Simulation summary

Within SevenNet-l3i5 (machine-learned potential), Zr5TiTa2N2 [I4/mmm] (remark: doubtful: the cell and its end members may not have kept one structure) is found to have a mixing energy relative to Ti3TaN and Zr3TaN in the Pm-3m structure of 1.696 meV/atom.
Within HSEsol, Zr3Ti3Ta2N2 [Fmmm] (remark: doubtful: the cell and its end members may not have kept one structure) is found to have a mixing energy relative to Ti3TaN and Zr3TaN in the Pm-3m structure of 27.96 meV/atom.